Crystal & Space group & Functional & Result \\
\hline
ClTeY & Pnma & r²SCAN+rVV10 & crystal density 4.42 g/cm3; decomposition energy (negative if stable) 115 meV atom⁻¹; E$_{coh}$ 4.74 eV per atom \\
Mo-Rh-Pt compound MoRh$_{2}$Pt$_{6}$ & P$\bar{3}$1m & r²SCAN & crystal density 18.22 g/cm3; decomposition energy (negative if stable) 57 meV atom⁻¹; E$_{coh}$ 5.79 eV per atom; D(E$_{F}$) 1.11 per eV per atom \\